DFT results

amorphous phase of InGaZnO$_{4}$ (270 K/ps quench), O atom (bonded to 1 In, 1 Ga and 1 Zn; 3.74 Å from the defect) at interstitial H (charge +1; as a hydroxyl; nearest metals Ga at 2.4 Å, Ga at 2.6 Å, In at 2.7 Å, In at 2.8 Å and Ga at 2.9 Å) by HSE06 on r²SCAN geometries (remark: such values missed their lab check; a learned potential made the glass) -> ¹⁷O C_Q 5.84 MHz